First-principles data

| Crystal | Symmetry | System | Functional | Density of states N(E) averaged over approximately EF ± 0.2 eV [states/eV per atom] |
|---|---|---|---|---|
| ZrMoN2 | P-3m1, #164 | at 7.5 GPa | DFT (LDA) | 0.301 |
| epsilon-Ti2N | P42/mnm, #136 | +1% biaxial strain in the (001) plane, other dimensions held | SCAN | 0.472 |